First-principles data

r2SCAN+rVV10 run on RbNbOI4 (C2) finished: in-plane electron effective mass = 1.4 mₑ, electron density-of-states effective mass = 2.6 mₑ, electron effective density of states (Nc) at room temperature = 1e+20 cm⁻³, energy offset of the second conduction band from the first = 0.97 eV, hole effective mass = 1.1 mₑ, in-plane hole effective mass = 0.82 mₑ
r2SCAN+rVV10 run on NaCl5 (Cm) finished: in-plane electron effective mass = 1.1 mₑ, electron density-of-states effective mass = 2.9 mₑ, electron effective density of states (Nc) at room temperature = 1.2e+20 cm⁻³, energy offset of the second conduction band from the first = 1.09 eV, hole effective mass = 1.8 mₑ, in-plane hole effective mass = 1.5 mₑ
r2SCAN+rVV10 run on LaTeI (Pmmn) finished: in-plane electron effective mass = 1.3 mₑ, electron density-of-states effective mass = 3.5 mₑ, electron effective density of states (Nc) at room temperature = 1.6e+20 cm⁻³, energy offset of the second conduction band from the first = 0.00 eV, hole effective mass = 0.53 mₑ, in-plane hole effective mass = 0.36 mₑ
r2SCAN+rVV10 run on YScI6 (C2) finished: in-plane electron effective mass = 1.6 mₑ, electron density-of-states effective mass = 2.3 mₑ, electron effective density of states (Nc) at room temperature = 8.6e+19 cm⁻³, energy offset of the second conduction band from the first = 0.05 eV, hole effective mass = 1.2 mₑ, in-plane hole effective mass = 2.0 mₑ
r2SCAN+U+rVV10 run on CrI3 (C2/m) finished: in-plane electron effective mass = 3.5 mₑ, electron density-of-states effective mass = 2.6 mₑ, electron effective density of states (Nc) at room temperature = 1e+20 cm⁻³, energy difference from the first conduction band to the next with the same spin = 0.02 eV, separation between Ec↑ and Ec↓ = 1.60 eV, hole effective mass = 1.4 mₑ
r2SCAN+rVV10 run on C7H11MnN2O4P (P21) finished: in-plane electron effective mass = 9.7 mₑ, electron density-of-states effective mass = 10 mₑ, electron effective density of states (Nc) at room temperature = 8e+20 cm⁻³, energy difference from the first conduction band to the next with the same spin = 0.03 eV, density of states effective mass of holes = 26 mₑ, NV (300 K) = 3.2e+21 cm⁻³
r2SCAN+rVV10 run on Bi5O7F (P-1) finished: in-plane electron effective mass = 1.1 mₑ, electron density-of-states effective mass = 1.6 mₑ, electron effective density of states (Nc) at room temperature = 5e+19 cm⁻³, energy offset of the second conduction band from the first = 0.13 eV, hole effective mass = 2.3 mₑ, in-plane hole effective mass = 1.9 mₑ
r2SCAN+rVV10 run on C22H24N6O12Zn2 (P-1) finished: in-plane electron effective mass = 12 mₑ, electron density-of-states effective mass = 10 mₑ, electron effective density of states (Nc) at room temperature = 8.1e+20 cm⁻³, energy offset of the second conduction band from the first = 0.01 eV, hole effective mass = 36 mₑ, in-plane hole effective mass = 34 mₑ
r2SCAN+rVV10 run on AlTaS4 (P2/m) finished: in-plane electron effective mass = 0.19 mₑ, electron density-of-states effective mass = 0.52 mₑ, electron effective density of states (Nc) at room temperature = 9.3e+18 cm⁻³, energy offset of the second conduction band from the first = 1.56 eV, hole effective mass = 0.51 mₑ, in-plane hole effective mass = 0.38 mₑ
r2SCAN+rVV10 run on AuF2 (Cmce) finished: in-plane electron effective mass = 1.8 mₑ, electron density-of-states effective mass = 4.3 mₑ, electron effective density of states (Nc) at room temperature = 2.3e+20 cm⁻³, energy difference from the first conduction band to the next with the same spin = 3.17 eV, hole effective mass = 1.4 mₑ, in-plane hole effective mass = 0.99 mₑ
r2SCAN+rVV10 run on C6H5Ag2ClO5S (P21/c) finished: in-plane electron effective mass = 5.8 mₑ, electron density-of-states effective mass = 6.0 mₑ, electron effective density of states (Nc) at room temperature = 3.6e+20 cm⁻³, energy offset of the second conduction band from the first = 0.00 eV, hole effective mass = 3.0 mₑ, in-plane hole effective mass = 2.0 mₑ
r2SCAN+rVV10 run on TlH2I (Pmmn) finished: in-plane electron effective mass = 0.30 mₑ, electron density-of-states effective mass = 1.3 mₑ, electron effective density of states (Nc) at room temperature = 3.5e+19 cm⁻³, energy offset of the second conduction band from the first = 0.00 eV, hole effective mass = 0.58 mₑ, in-plane hole effective mass = 0.39 mₑ
r2SCAN+rVV10 run on TlNpBr6 (C2/m) finished: in-plane electron effective mass = 14 mₑ, electron density-of-states effective mass = 7.2 mₑ, electron effective density of states (Nc) at room temperature = 4.9e+20 cm⁻³, energy difference from the first conduction band to the next with the same spin = 0.00 eV, hole effective mass = 5.3 mₑ, in-plane hole effective mass = 22 mₑ
r2SCAN+rVV10 run on PdSnS4 (C2/m) finished: in-plane electron effective mass = 0.61 mₑ, electron density-of-states effective mass = 2.3 mₑ, electron effective density of states (Nc) at room temperature = 8.8e+19 cm⁻³, energy offset of the second conduction band from the first = 0.52 eV, hole effective mass = 0.70 mₑ, in-plane hole effective mass = 1.7 mₑ
r2SCAN+rVV10 run on LiMgGa2Br5 (Cmc21) finished: in-plane electron effective mass = 0.50 mₑ, electron density-of-states effective mass = 1.3 mₑ, electron effective density of states (Nc) at room temperature = 3.7e+19 cm⁻³, energy offset of the second conduction band from the first = 0.55 eV, hole effective mass = 0.98 mₑ, in-plane hole effective mass = 0.77 mₑ
r2SCAN+rVV10 run on C9H10HoN3O9 (P-1) finished: in-plane electron effective mass = 15 mₑ, electron density-of-states effective mass = 9.5 mₑ, electron effective density of states (Nc) at room temperature = 7.4e+20 cm⁻³, energy offset of the second conduction band from the first = 0.00 eV, hole effective mass = 7.5 mₑ, in-plane hole effective mass = 5.0 mₑ
r2SCAN+rVV10 run on CePI (C2/m) finished: in-plane electron effective mass = 1.3 mₑ, electron density-of-states effective mass = 2.5 mₑ, electron effective density of states (Nc) at room temperature = 1e+20 cm⁻³, energy difference from the first conduction band to the next with the same spin = 0.25 eV, density of states effective mass of holes = 19 mₑ, NV (300 K) = 2.1e+21 cm⁻³
r2SCAN+rVV10 run on NaH6TeO6F (R3) finished: in-plane electron effective mass = 0.71 mₑ, electron density-of-states effective mass = 0.69 mₑ, electron effective density of states (Nc) at room temperature = 1.4e+19 cm⁻³, energy offset of the second conduction band from the first = 4.05 eV, hole effective mass = 12 mₑ, density of states effective mass of holes = 26 mₑ
r2SCAN+rVV10 run on C17H11NdO11 (P-1) finished: in-plane electron effective mass = 12 mₑ, electron density-of-states effective mass = 7.2 mₑ, electron effective density of states (Nc) at room temperature = 4.8e+20 cm⁻³, energy offset of the second conduction band from the first = 0.04 eV, hole effective mass = 9.8 mₑ, in-plane hole effective mass = 7.8 mₑ
r2SCAN+rVV10 run on LiScGeSe3 (P21/m) finished: in-plane electron effective mass = 0.61 mₑ, electron density-of-states effective mass = 2.4 mₑ, electron effective density of states (Nc) at room temperature = 9.4e+19 cm⁻³, energy offset of the second conduction band from the first = 0.16 eV, hole effective mass = 1.2 mₑ, in-plane hole effective mass = 1.3 mₑ
r2SCAN+rVV10 run on C10H12I4N2Pb (P21/c) finished: in-plane electron effective mass = 0.33 mₑ, electron density-of-states effective mass = 1.2 mₑ, electron effective density of states (Nc) at room temperature = 3.3e+19 cm⁻³, energy offset of the second conduction band from the first = 0.07 eV, hole effective mass = 0.64 mₑ, in-plane hole effective mass = 0.50 mₑ
r2SCAN+rVV10 run on C18H18AuN6NaO2S6 (P-1) finished: in-plane electron effective mass = 7.1 mₑ, electron density-of-states effective mass = 11 mₑ, electron effective density of states (Nc) at room temperature = 8.8e+20 cm⁻³, energy offset of the second conduction band from the first = 0.04 eV, hole effective mass = 1.6 mₑ, in-plane hole effective mass = 1.1 mₑ
r2SCAN+rVV10 run on Sb2S3 (P21/m) finished: in-plane electron effective mass = 0.33 mₑ, electron density-of-states effective mass = 0.54 mₑ, electron effective density of states (Nc) at room temperature = 9.9e+18 cm⁻³, energy offset of the second conduction band from the first = 0.46 eV, hole effective mass = 0.41 mₑ, in-plane hole effective mass = 0.30 mₑ
r2SCAN+rVV10 run on ThIBr3 (C2/m) finished: in-plane electron effective mass = 6.2 mₑ, electron density-of-states effective mass = 3.6 mₑ, electron effective density of states (Nc) at room temperature = 1.7e+20 cm⁻³, energy offset of the second conduction band from the first = 0.19 eV, hole effective mass = 1.5 mₑ, in-plane hole effective mass = 1.1 mₑ